Calculated properties

the Wannier-Mott model (on r2SCAN's masses and permittivity) gives KTmZrSe4 (Pnma) (remark: by the Wannier-Mott model; 4f levels left out) a calculated Eb of the optical-gap exciton of 0.08 eV.